Formula  Symmetry  Theory  Remark  ΔEf [eV per atom]
TlGaSeTe  P63mc  SevenNet-0 (machine-learned potential)  doubtful: it includes the strain energy of another functional's geometry  -0.25
La3FeO6  P3m1  DFT-r2SCAN  doubtful: it includes the strain energy of another functional's geometry  -3.04
Ta3VC4  Pmmm  PET-OMAD-S (machine-learned potential)  -  -0.62
FeCo2Ni  P4mm  DFT-r2SCAN  doubtful: it includes the strain energy of another functional's geometry  -0.04
Ag3AuI4  P3m1  PBE+D3(BJ)  -  -0.31
Zn4S3Se  P3m1  MACE-MPA-0 (machine-learned potential)  -  -0.78
W2MoSe9  Cmmm  DFT-PBE  -  0.15
Mg3Al2S6  R3  DFT-PBEsol  -  -1.24
Au2Ag  P63/mmc  DFT-PBEsol  -  0.03
Li6Se2ClI  P4/mmm  DFT-r2SCAN  doubtful: it includes the strain energy of another functional's geometry  -1.41
Mg2Pb4S5Se  P3m1  MACE-MPA-0 (machine-learned potential)  -  -0.68
In2SbAl2As5  R3m  PET-MAD-S 1.6 (machine-learned potential)  -  -0.26
CuRhAl  Pmmm  DFT-PBEsol  -  -0.26
FeNi2  Cmmm  LAK  doubtful: it includes the strain energy of another functional's geometry  -0.10
Ag4Te3  R-3m  DFT-PBEsol  -  0.02
Sc2AlB3N6  P3m1  DFT (LDA)  -  -0.85
Sc2Al3BN6  P3m1  MACE-MPA-0 (machine-learned potential)  -  -1.21
SrFePt  Imma  SevenNet-0 (machine-learned potential)  -  -0.22
W3SeO12  Pmm2  DFT-PBE  -  -1.61
GeSb2Se4  R3m  MACE-MPA-0 (machine-learned potential)  doubtful: it includes the strain energy of another functional's geometry  -0.23
Hf2ZrSiO8  Amm2  TPSS  doubtful: it includes the strain energy of another functional's geometry  -3.15
InAlSb2  P3m1  rSCAN  -  -0.23
ZrRuBi  P-62m  PET-OMat-S (machine-learned potential)  -  -0.09
TiReS3Se  P3m1  PET-OMat-S (machine-learned potential)  doubtful: it includes the strain energy of another functional's geometry  -0.67
Ag2PbTiO4  I-4m2  MACE-MPA-0 (machine-learned potential)  -  -1.36
PtAgCuGa  Pmmm  DFT-r2SCAN  doubtful: it includes the strain energy of another functional's geometry  -0.22
HfTiN2  R3m  DFT-PBE  doubtful: it includes the strain energy of another functional's geometry  -1.37
GaVC2  P63mc  rSCAN  doubtful: it includes the strain energy of another functional's geometry  0.28
MgSnGe2O4  I4mm  DFT-r2SCAN  doubtful: it includes the strain energy of another functional's geometry  -1.56
RhCo  R-3m  vdW-DF-cx  doubtful: it includes the strain energy of another functional's geometry  0.10
InSn  C2/m  revPBE  doubtful: it includes the strain energy of another functional's geometry  0.07
CrNb2N3  I4/mmm  MACE-MPA-0 (machine-learned potential)  not the ground state  -0.75